DFT results

Pd₈Bi₂Se [C2/m, no. 12] by r²SCAN -> Se 4p electron count per atom (filled states) 4.2, barycentre of the filled part of the Se 4p band referenced to the Fermi energy -5.61 eV
TiRhPtZn [F-43m] by r²SCAN -> formation energy -0.82 eV per atom